At the PBEsol level, LiZn5Ga4 (R-3m) (remark: doubtful: it relaxed to a cell whose proportions differ from the given one's by over 8%) shows a density of states N(E) averaged over approximately EF ± 0.2 eV of 0.308 states/eV per atom.
According to PET-OMat-S+D3(BJ) (machine-learned potential), Ga₆TeSe₂S₃ (#156) (under uniaxial strain of +0.5% in the [1-100] direction) has a strain energy per atom of 0.157 meV per atom and a uniaxial normal stress (compression negative) of 0.419 GPa.
At the PBEsol0 level, MgCdHg₂S₄ (#156) (with the lattice vectors of MgCdHg₂Se₄) shows a calculated minimum direct energy gap of 1.393 eV.
According to HSEsol, Nb₂C (#164) (+3.6% shear, axes [1-100] and [11-20]) has a calculated band-gap energy of 0.0 eV. As measured, unstrained NbC0.5 (alloy, orthorhombic) has a band gap of 0 eV (a metal, no gap).
According to PBEsol, FeAl₅ (#189) (AFM, alternating (10-10) planes) has a total magnetic moment per atom of 0.0 μ_B/atom.
At the optB88-vdW level, Ta₃NbMo₂ (#139) (I4/mmm configuration, 67% heteroatomic pairs) (remark: doubtful: it includes the strain energy of another functional's geometry) shows an enthalpy of formation of -0.1 eV/atom.
According to r2SCAN, MoReS₃Se (#156) (P = 2 GPa) (remark: doubtful: the average over energy may be far from the value at the Fermi level itself, and can even change the other way) has a density of states N(E) averaged over approximately EF ± 0.2 eV of 0.403 states/eV per atom.
According to r2SCAN, MnZnGa₄O₈ (#216) (biaxial ε∥ = +1%, (111) plane) has a lattice parameter a of 8.440 Å, a density of 5.827 g/cm3, a nearest-neighbor distance averaged over all atoms of 2.000 Å, a shortest Zn nearest-neighbour distance of 1.988 Å, a first-shell Zn bond distance (max.) of 2.006 Å and an out-of-plane strain ε⊥ for the (111) orientation of -0.748 %.
According to HISS, WCo₂ (#12) (P = 6 GPa) has a V/N of 11 Å³/atom.
According to PBEsol, VMn₃ (#221) has a K0 of 274 GPa.
According to HLE17, Pt₃O₈ (#148) has a calculated band-gap energy of 0.0 eV.
At the HSE06 level, NaCl-type BaO (+4.5% shear, axes [001] and [110]) shows a calculated minimum direct energy gap of 3.326 eV, a strain energy per atom of 4.822 meV per atom and a τ of 1.675 GPa. As measured, unstrained BaO (NaCl type, Fm-3m) has a smallest direct gap of 3.98 eV (single crystal, 2 K, direct gap at X point).
According to rVV10, C6H12N2O8 (P-1) (at 4 GPa) (remark: doubtful) has an electron effective mass m* of 4.27 m_e.
At the vdW-DF3-opt2 level, RuAl₃ (#194) (biaxial ε∥ = +2%, (11-20) plane) shows a calculated band-gap energy of 0.0 eV.
At the r2SCAN level, TiCr₂MnO₈ (#8) shows a total magnetic moment per atom of 0.6 μ_B/atom.
According to OFR2, VO (#129) has an enthalpy of formation of -1.8 eV/atom. Experimentally, VO (Fm-3m) has a formation enthalpy of -2.168 eV/atom (298 K).